r2SCAN+rVV10 gives the etch step (*GeH)(*Si)2SiH + H2O(g) → (*GeH)(*Si)SiH(OH) + *SiH (H2O breaking the Si-Si back bond) on H-terminated Si$_{0.5}$Ge$_{0.5}$(100)-(2×1) with one H per dimer atom (at the Si that starts bonded to H at 1.49, Si at 2.35, Si at 2.36 and Ge at 2.46 Å, whose 2.36 Å bond breaks, 1.22 nm² cell) (remark: one random arrangement of the alloy) a zero-point correction to the activation barrier (from the adsorbed state) of -0.05 eV, a zero-point correction to the transition-state energy (relative to the separated reactants) of 0.00 eV, a zero-point correction to the adsorption energy before reaction of 0.04 eV and a zero-point correction to the reaction energy (from the separated reactants to the product) of 0.01 eV.

r2SCAN+rVV10 gives the reaction AsH3(g) → AsH2* + H* (dissociative adsorption) at two atoms of one trimer (bare As and bare As) on GaAs(111)B-2×2 free of foreign adsorbates (1.66 nm² cell) a zero-point correction to the activation barrier (from the adsorbed state) of -0.06 eV, a zero-point correction to the transition-state energy (relative to the separated reactants) of -0.04 eV, a zero-point correction to the adsorption energy before reaction of 0.03 eV and a zero-point correction to the reaction energy (from the separated reactants to the product) of 0.03 eV.

r2SCAN+rVV10 gives the etch step (*Ge)2(*GeBr)GeBr → the surface without it + GeBr2(g) (GeBr2 leaving, with its neighbour's Br; once the site has reacted with 1 Br2) on clean Ge(100)-p(2×2) with buckled dimers (1.28 nm² cell) (remark: the saddle covers only part of the step) a zero-point correction to the activation barrier of -0.02 eV.

r2SCAN+rVV10 gives the reaction O-Hf(OMe)3* + H2O + H2O → O-Hf(OH)(OMe)2* + MeOH + H2O (co-reactant's ligand exchange; following O-H* + Hf(OMe)4 → O-Hf(OMe)3* + MeOH; the grafted Hf is bonded to one O and one OH of the surface) on α-cristobalite SiO2(101) with 4.9 single silanols per nm² (1.63 nm² cell) a zero-point correction to the activation barrier (from the adsorbed state) of -0.16 eV, a zero-point correction to the transition-state energy (relative to the separated reactants) of 0.08 eV, a zero-point correction to the co-adsorption energy of both molecules before reaction of 0.25 eV and a zero-point correction to the reaction energy (from the separated reactants to the separated products) of 0.05 eV.

r2SCAN+rVV10 gives the ligand transfer F* + BCl3 → Cl* + BFCl2, which hands Cl to a top Y atom (originally bonded to 8 F) on YF3(010) (1.66 nm² cell) (remark: the saddle may be that of another motion) a zero-point correction to the activation barrier (from the adsorbed state) of -0.01 eV and a zero-point correction to the transition-state energy (relative to the separated reactants) of 0.03 eV.

r2SCAN+rVV10 predicts that the etch step ClF3(g) → ClF2 (near the surface, with no covalent bond to it) + F (on 1 C), where the ClF2 is held as an anion (ClF3 breaking its Cl-F bond) on free sheet of graphene (1.30 nm² cell) has a zero-point correction to the activation barrier (from the start of the path) of -0.03 eV, a zero-point correction to the transition-state energy (relative to the separated reactants) of -0.07 eV and a zero-point correction to the reaction energy (from the separated reactants to the product) of -0.02 eV.

r2SCAN+rVV10 gives the reaction SiH4(g) → SiH3* + H* (dissociative adsorption) at the two atoms of one dimer (bare Si and bare Si) on otherwise Br-covered Si(001)-2×1 (2.36 nm² cell) a zero-point correction to the activation barrier (from the adsorbed state) of -0.02 eV, a zero-point correction to the transition-state energy (relative to the separated reactants) of 0.03 eV, a zero-point correction to the adsorption energy before reaction of 0.05 eV and a zero-point correction to the reaction energy (from the separated reactants to the product) of 0.07 eV.

r2SCAN+rVV10 predicts that the etch step (*N)ZrF3 + HF(g) → *NH + ZrF4(g) (HF breaking the last Zr-N back bond; once the site has reacted with 2 HF; Zr in place of the reacting Si atom; the site also has a dative bond to *NH2) on β-Si3N4(0001) with 6.0 NH2 and 6.0 NH per nm² (1.50 nm² cell) (remark: a lower adsorbed state, with the proton already passed, may exist) has a zero-point correction to the activation barrier (from the adsorbed state) of -0.01 eV and a zero-point correction to the adsorption energy before reaction of 0.04 eV.

r2SCAN+rVV10 gives the reaction SiH2(g) + CH3* → CH2(SiH3)* (insertion in a surface bond) at a surface Si atom at a step's edge on otherwise H-covered 4H-SiC(000-1) with bilayer steps (a neighbouring Si bears H, 2.62 nm² cell) a zero-point correction to the activation barrier (from the adsorbed state) of -0.06 eV.

r2SCAN+rVV10 predicts that the reaction CH3* + H* → CH4(g) (recombinative desorption) at the two atoms of one dimer (In-CH3 and P-H) on otherwise clean mixed-dimer InP(001)-(2×4) surface (2.77 nm² cell) has a zero-point correction to the activation barrier of -0.09 eV and a zero-point correction to the reaction energy (to the separated products) of 0.04 eV.

r2SCAN+rVV10 predicts that the reaction SiH2Cl2 → SiH2Cl* + Cl* (dissociative adsorption) on adsorbate-free Cu(111) (0.88 nm² cell) has a zero-point correction to the activation barrier (from the adsorbed state) of 0.00 eV, a zero-point correction to the transition-state energy (relative to the separated reactants) of -0.07 eV, a zero-point correction to the adsorption energy before reaction of -0.07 eV and a zero-point correction to the reaction energy (from the separated reactants to the product) of -0.06 eV.

r2SCAN+rVV10 predicts that the etch step *OH + *OH → *O + H2O(g) (H2O forming from OH and a neighbouring OH; once the site has reacted with 2 HCl) on unmodified α-Al$_2$O$_3$(0001) surface (1.37 nm² cell) (remark: the initial surface may have a lower form) has a zero-point correction to the activation barrier of -0.05 eV and a zero-point correction to the reaction energy (to the separated products) of -0.16 eV.